SevenNet-0 (machine-learned potential) run on Mn2PdNi6 [C2/m, monoclinic] finished: K0 = 154 GPa